We ran r2SCAN+rVV10 on initially adsorbate-free monoclinic HfO2(001) (restructured, HBr uptake of 8.5 molecules nm⁻²) (1.05 nm^2 surface supercell) (remark: a rebuilt layer, which a real surface needn't reach; from a provisional projection) and found that its mean ICOHP of the intact back bonds to Hf before the modification (surface O bonded to 1 H of the added atoms) is -6.91 eV and its mean ICOHP of the intact back bonds to Hf after the modification (surface O bonded to 1 H of the added atoms) is -4.83 eV.
When Ga on Si's site next to interstitial H in alpha-quartz SiO2 (P3221) (net spin 1 μB at charge +1 and 0 μB at charge 0) is calculated with DD-r2SCAN (remark: such values missed their lab check), the vertical emission energy if radiative (electron capture at charge +1) is 6.88 eV, the vertical photoionization energy (electron release from charge 0) is 10.15 eV, the vertical emission energy if radiative (hole capture at charge 0) is 0.43 eV and the vertical photoionization energy (hole release from charge +1) is 3.70 eV.
We ran r2SCAN+rVV10 on a two-dimensional NbOCl2 monolayer with the NbOI2-type lattice (at -2% strain along the halogen-bridged axis with the other axis held, in a form with no polar shift, on the polar form's lattice) (remark: not checked against measurements) and found that its energy relative to the polar form is 39.15 meV per 8-atom cell.
We ran r2SCAN ΔSCF on a Zn atom (neighbours O at 1.97, 2.05, 2.14 and 2.32 Å; H at 1.65 Å; nearest metal Zn at 2.70 Å; 1.65 Å from the defect) at interstitial H (charge -1; as H on metal; nearest metals Zn at 1.6 Å, Zn at 1.8 Å, Ga at 3.0 Å, Zn at 3.4 Å and Zn at 3.4 Å) in amorphous phase of InGaZnO4 (3 K/ps quench) (remark: not checked against measurements; a learned potential made the glass; usually not the lowest form at this charge; includes a lasting rearrangement of the glass; without the cell's charged background, about 0.2 eV higher per unit of positive charge) and found that its core-level Zn 2p binding-energy shift (relative to its element's mean in the defect-free film) is 0.16 eV.
When interstitial H at the interfaces of Si3N4 on both polar surfaces of Al0.25Ga0.75N (5.4 Å into the amorphous Si3N4 from interface 2, the N face, (000-1), of Al0.25Ga0.75N against Si3N4, bonded to 1 N at charge +1, bonded to 1 Si at charge -1, Fermi level at the VBM of Al0.25Ga0.75N, against H2 molecules) is calculated with DFT-HSE06 (remark: one site in one model; includes a wider rearrangement of the stack; not converged with the cell's size; not checked against measurements), the formation energy (charge 0) is 1.25 eV.
When the gas-phase ion-pair formation e⁻ + AlMe2(NEtMe) → AlMe2⁻ + NEtMe⁺ (rearranged) + e⁻ is calculated with PBE0-D3(BJ)//ωB97X-D3(BJ) (remark: not checked against measurements), the thermochemical threshold energy at 0 K is 8.32 eV.
When an O atom (bonded to 3 In and 1 Ga at 1.82 to 2.39 Å) in amorphous In-Ga oxide (In:Ga = 1:1) (defect-free, quenched sample 2) is calculated with LAK on r2SCAN geometries (remark: such values missed their lab check; a learned potential made the glass; the sign means little, as η is near 1), the quadrupole coupling C_Q of ¹⁷O is 1.55 MHz.
When the reaction Si2Cl6(g) → SiCl3* + SiCl3* (dissociative adsorption) at two bonded surface atoms (bare Si and bare Si) on otherwise H-terminated Si(110) (slab area 1.25 nm² per cell) is calculated with HSE06-D3(BJ)//r2SCAN+rVV10 (remark: not checked against measurements), the reaction energy (from the separated reactants to the product) is -2.15 eV.
We ran r2SCAN+rVV10//rev-vdW-DF2 on the surface reaction HN(CH3)2_ads → CH3NHCH2_ads + H_ads on single-crystal Ru(10-11) (remark: not checked against measurements) and found that its reaction energy (each species adsorbed separately) is -0.60 eV.
We ran transition-state theory on optB88-vdW//r2SCAN+rVV10 on the reaction [C6H6N]* + Mo(C6H6)2 → [C6H6N]Mo(C6H6)* + C6H6 at a full inhibitor layer of aniline (bound by aniline → C6H6N* + ½ H2; 4.5 per nm²), less one molecule per cell, on clean (100) surface of TiN (1.78 nm² supercell, gas pressure 10 Pa) (remark: not checked against measurements; an unconfirmed saddle; other bonds change too; with estimated vibrations) and found that its log10 of the rate constant of the reaction from the adsorbed state in s⁻¹ (250 °C) is -5.3.
When interstitial Pt in wurtzite GaN (P63mc) (net spin 0 μB at charge +4 and 1 μB at charge +3) is calculated with DD-r2SCAN (remark: one charge is never the lowest (negative U)), the mass-weighted displacement ΔQ between the charge states (+4/+3) is 2.42 amu^½ Å and the largest displacement of an atom between the charge states (+4/+3) is 0.22 Å.
When one N2 molecule in amorphous SiOCN with 11% H (modelled as Si40O40N18C10H14) (at one cell's bottleneck, in a ring of 9 Si, 2 C, 4 N and 3 O atoms, centred 1.93 Å from the nearest atom of the undisturbed glass, closest contact N to H 2.42 Å) is calculated with rev-vdW-DF2 on r2SCAN+rVV10 geometries (remark: not checked against measurements; the glass is a bond-switching model; for the intact gas, which may also react with the glass), the barrier to permeation (highest point of the easiest path through the glass, relative to the free gas) is 1.21 eV and the barrier to diffusion (highest point of the easiest path through the glass, relative to the lowest site) is 1.55 eV.